Simulation summary

bare hexagonal La2O3(0001), etch step *La + *OH + HF(g) → *La-F + H2O(g) (HF turning OH into H2O; once the site has reacted with 1 HF), 1.20 nm² cell by HSE06-D3(BJ)//r2SCAN+rVV10 => computed gap of the thin slab with its surface states (before the step) 5.12 eV, highest occupied level of the slab (before the step, relative to vacuum) -6.25 eV, lowest unoccupied level of the slab (before the step, relative to vacuum) -1.13 eV, computed gap of the thin slab with its surface states (after the step, with any gaseous product gone) 5.19 eV, highest occupied level of the slab (after the step, with any gaseous product gone, relative to vacuum) -6.39 eV, lowest unoccupied level of the slab (after the step, with any gaseous product gone, relative to vacuum) -1.20 eV